wurtzite GaN (P63mc), B on Ga's site next to In on Ga's site, charge 0, C1 symmetry; r2SCAN (remark: the defect has a further local mode, which wasn't calculated); average B–N bond length over 3 bonds to the defect B 1.648 Å; total spin moment m$_{spin}$ 0 μ_B